Simulation summary

| Compound | Symmetry | Case | Method | Mass-weighted displacement ΔQ between the charge states (+2/+1) [amu^½ Å] | Largest displacement of an atom between the charge states (+2/+1) [Å] |
|---|---|---|---|---|---|
| 4H-SiC | P63mc | S on C's site next to a vacancy of C, on the hexagonal site of C and the quasi-cubic site of C, net spin 0 μB at charge +2 and 1 μB at charge +1 | DD-r2SCAN | 2.74 | 0.39 |